Formula & Space group & System & Method & Remark & Quadrupole coupling eQVzz/h of ²⁷Al [MHz] & Net spin on the atom (in its Voronoi cell) [electrons] \\
\hline
alpha-Al2O3 & R-3c & interstitial O, charge -1, spin 1/2, about C2 symmetry, nucleus: Al with 6 O at 1.82 to 2.02 Å, 3.95 Å from the atom with the most spin, mean of 2 alike & r2SCAN on HSE06 geometries & this charge is never the stable one & -8.48 & 0.003 \\